First-principles data

Ru2Rh4In5Ga [I4mm] | DFT-PBEsol | ΔEf -0.3 eV/atom
Sc2SiGeSe6 [R3] | rev-vdW-DF2 (remark: doubtful: it includes the strain energy of another functional's geometry) | ΔEf -1.0 eV/atom
Sc2PSe [P4/mmm] | DFT (LDA) | ΔEf -1.7 eV/atom
Pt3Cu2 [R-3m] | DFT-r2SCAN | ΔEf -0.1 eV/atom